First-principles data

zincblende ZnS, vacant Zn site next to an Al-on-Zn substitution (Va_Zn–Al_Zn), Cs-symmetric defect, net charge -1
functional: HSE06 at r²SCAN's lattice
remark: the defect has a further local mode, which wasn't calculated
mean distance from Al to 4 S neighbours (for the defect's Al, 64-site cell, one k-point): 2.267 Å